Calculated properties

A Ga atom (bonded to 4 O; 3.73 Å from the defect) at interstitial H (charge +1; as a hydroxyl; nearest metals In at 2.6 Å, In at 2.7 Å, Ga at 3.0 Å, Ga at 3.0 Å and Zn at 3.4 Å) in amorphous InGaZnO4 was studied in HSE06 on r2SCAN geometries (remark: such values missed their lab check; a learned potential made the glass), where its ⁷¹Ga quadrupolar coupling constant C_Q equals 20.9 MHz.